DFT results

MgSb$_2$S$_4$ [C2/m] | r2SCAN and r2SCAN+rVV10 | ε$_∞$: 6.54 | ionic permittivity: 10.8 | refractive index: 2.56 | refractive index anisotropy (Δn): 0.656 | sub-bandgap reflectance: 0.192 | clamped-ion polarisability: 28.0 Å³ per formula unit